1. quartz (SiO₂) (P3₂21), P replacing Si paired with F at an interstitial site (P_Si–Fᵢ), charge +1, spin 1/2, about C1 symmetry, nucleus: O with 2 Si at 1.68 to 1.88 Å, with the most spin: HSE (remark: HSE06, which gave the structure, may spread the hole too far) p-projected spin magnetization within the atom's PAW sphere 0.607 electrons
2. baddeleyite-type HfO₂, Co at an interstitial site (Coᵢ), charge 0, spin 1/2, about C1 symmetry, nucleus: O with 1 Co at 2.01 Å and 3 Hf at 2.12 to 2.16 Å, 2.01 Å from the atom with the most spin: HSE p-projected spin magnetization within the atom's PAW sphere 0.015 electrons
3. alpha-Al2O3 (R-3c), interstitial N, charge +1, spin 1, about C1 symmetry, nucleus: O with 4 Al at 1.84 to 2.01 Å, 2.57 Å from the atom with the most spin: HSE (remark: a lower, rearranged state exists; the ground state is unsure) p-projected spin magnetization within the atom's PAW sphere 0.028 electrons